[DFT (r2SCAN)] YRuSi (space group P4/nmm): root-mean-square band velocity at E_F = 3.86 10⁵ m/s, plasma frequency ω_p along a = 3.46 eV, plasma frequency along the b axis = 3.46 eV, ω_p,c = 3.45 eV
[DFT (r2SCAN)] cubic Laves phase LuCo2 (space group Fd-3m): root-mean-square band velocity at E_F = 2.51 10⁵ m/s, plasma frequency ω_p along a = 3.47 eV, plasma frequency along the b axis = 3.47 eV, ω_p,c = 3.47 eV
[DFT (r2SCAN)] half-Heusler NbCoSb (space group F-43m): root-mean-square band velocity at E_F = 2.21 10⁵ m/s, plasma frequency ω_p along a = 3.02 eV, plasma frequency along the b axis = 3.02 eV, ω_p,c = 3.02 eV
[DFT (r2SCAN)] WIr2 (space group P2_1/m): root-mean-square band velocity at E_F = 2.75 10⁵ m/s, plasma frequency ω_p along a = 2.54 eV, plasma frequency along the b axis = 2.81 eV, ω_p,c = 2.31 eV